1. Pb2ZnWO6 (space group R-3): DFT-HSE06 formation enthalpy -1.6 eV atom⁻¹
2. LiMgF3 (space group R3c): DFT-HSE06 formation enthalpy -3.4 eV atom⁻¹
3. SeO2 (space group Ama2), treated as non-magnetic: r²SCAN+rVV10 formation enthalpy -0.7 eV atom⁻¹; vs lab value: SeO2 (P42/mbc): formation enthalpy -236.1 kJ/mol (298 K)
4. CsAgCl2 (space group P4/nmm): DFT-PBEsol formation enthalpy -1.3 eV atom⁻¹
5. Ba4CoTi3O11 (space group Cmm2): DFT-r2SCAN formation enthalpy -3.1 eV atom⁻¹
6. ZrPdSn (space group F-43m): DFT-HSE06 formation enthalpy -0.9 eV atom⁻¹
7. NaAlSe2 (space group I-42d): DFT-r2SCAN formation enthalpy -1.2 eV atom⁻¹
8. WCoP (space group P-62m): DFT-r2SCAN formation enthalpy -0.4 eV atom⁻¹